{"compound": "pseudomorphic Al₀.₅Ga₀.₅N layer on a GaN(0001) substrate", "system": "mean line of the regular Ga atoms inside the GaN in a stack", "method": "PBEsol on HSE06 geometries", "remark": "one small model of the interface; the alloy is an ordered stand-in", "standard deviation over atoms of the initial-state Ga 2p shift [eV]": 0.04}
{"compound": "SiO2 on GaN(1-100)", "system": "mean line of the regular Ga atoms inside the GaN in a stack", "method": "PBEsol on HSE06 geometries", "remark": "one small model of the interface", "standard deviation over atoms of the initial-state Ga 2p shift [eV]": 0.05}
{"compound": "Al₂O₃ on gallium-terminated (001) GaAs", "system": "mean line of the regular Ga atoms inside the GaAs in a stack", "method": "PBEsol on HSE06 geometries", "remark": "one small model of the interface", "standard deviation over atoms of the initial-state Ga 2p shift [eV]": 0.05}
{"compound": "amorphous HfO₂ on an amorphous InGaZn₄O₇ substrate", "system": "mean line of the regular Ga atoms inside the amorphous InGaZn4O7 in a stack", "method": "PBEsol on HSE06 geometries", "remark": "one small model of the interface", "standard deviation over atoms of the initial-state Ga 2p shift [eV]": 0.18}